DFT results

Q: What does RPBE give for C diffusion along the Σ13 (431)[1̄11] STGB in bcc Mo (remark: the same calculation in r2SCAN missed its lab check)?
A: The diffusion barrier of interstitial C along [1̄11] is 0.65 eV and the diffusion barrier of interstitial C along [25̄7] is 1.55 eV.